* Cs2NbVS4 in P-6m2: TM heat of formation -1.10 eV/atom
* NbPt₂Al₃ in P4/mmm: rMS-RPBEl heat of formation -0.80 eV/atom
* MoIrNi in P2₁/m: SOGGA (remark: doubtful: it includes the strain energy of another functional's geometry) heat of formation -0.23 eV/atom
* Ca₂Sn₄Se₃S₃ in P2/m: DFT (r2SCAN) heat of formation -1.02 eV/atom
* YbPt₃B₂ in P6/mmm: DFT (r2SCAN) (remark: doubtful: two programs disagree under PBEsol) heat of formation -0.72 eV/atom
* AgSb2Cl12 in P-1: rVV10 heat of formation -0.75 eV/atom
* Ag₂Al₂GeO₆ in C2/m: RPA@r²SCAN (remark: doubtful: it includes the strain energy of another functional's geometry) heat of formation -2.04 eV/atom
* Sr₂CrTaO₆ in P4/mbm: LAK (remark: not the ground state; doubtful: it includes the strain energy of another functional's geometry) heat of formation -3.18 eV/atom
* Pt₃Cu₂Al in Cmmm: DFT (r2SCAN) heat of formation -0.57 eV/atom
* Ti₃Se₄ in P6₃/m: SCAN+rVV10 (remark: doubtful: it includes the strain energy of another functional's geometry) heat of formation -1.33 eV/atom
* C2H8CdI2N4Se2 in P21/c: DFT-PBEsol (remark: doubtful: it includes the strain energy of another functional's geometry) heat of formation -0.34 eV/atom
* CsBS₂ in Immm: DFT-PBEsol heat of formation -0.90 eV/atom
* Mo₃CAs in Cmcm: DFT (r2SCAN) heat of formation -0.10 eV/atom
* Ni₄Cu₃ in I4/mmm: hybrid DFT (HSE06) (remark: doubtful: it includes the strain energy of another functional's geometry) heat of formation 0.06 eV/atom
* PbPdBN in P4/nmm: PET-OMat-S (machine-learned potential) heat of formation -0.08 eV/atom
* Cu₃Ag₃Sn₂Bi₂ in Pm: DFT-PBEsol heat of formation 0.08 eV/atom